Simulation summary

ωB97M-V//ωB97X-D3(BJ) gives bond cleavage in gaseous TiF<sub>2</sub>Cl<sub>2</sub>⁻ yielding TiF<sub>2</sub>Cl⁻ and a neutral Cl atom (remark: not checked against measurements; a ground state's spin is unsure) an energy change on dissociation at 0 K of 4.98 eV.